formula; case; functional; remark; −kB d ln k_des/d(1/T) of the gaseous product at 250 °C [eV]; log10(k_des/s⁻¹) of the gaseous product at 250 °C
methylated amorphous SiO2 (a model of SiOCH), with 2.8 Si-CH3 and 1.4 OH per nm²; reaction O-H* + Ru(EtCp)2 → O-Ru(EtCp)* + EtCpH (Ru(EtCp)2 = bis(ethylcyclopentadienyl)ruthenium), 1.45 nm² cell, gas at 10 Pa; transition-state theory on HSE06-D3(BJ)//r2SCAN+rVV10; "not checked against measurements; one patch of a glass that a learned potential made; the slab may have a lower form"; 1.45; 5.2